Simulation summary

Crystal	Symmetry	Theory	Mean longitudinal polar phonon [meV]
IrPTe	P213	r2SCAN meta-GGA	34
MgTe6O13	R-3	r2SCAN meta-GGA	54
ordered GeSe0.5S0.5	R3m	r2SCAN+rVV10 and r2SCAN	32
α-GaTe	-	r2SCAN+rVV10 and r2SCAN	23
scheelite LaNbO4	-	r2SCAN meta-GGA	61
Ca4Sb2Te	I-42d	r2SCAN+rVV10 and r2SCAN	25
orthorhombic MgSiN2	Pna21	r2SCAN meta-GGA	104
Ba2GeSb4S10	P42/mbc	r2SCAN+rVV10 and r2SCAN	26